Calculated properties

[LAK on r2SCAN geometries] InGaZnO4 with an amorphous structure, Ga atom (bonded to 4 O; to 5 O without the defect; 2.29 Å from the defect) at an O vacancy (charge +2; the missing O was bonded to 1 In, 1 Ga and 1 Zn; nearest metals Zn at 2.0 Å, Ga at 2.3 Å, In at 2.5 Å, Ga at 3.1 Å and Ga at 3.3 Å) (remark: such values missed their lab check; a learned potential made the glass): NQCC C_Q for Ga-71 = 11.0 MHz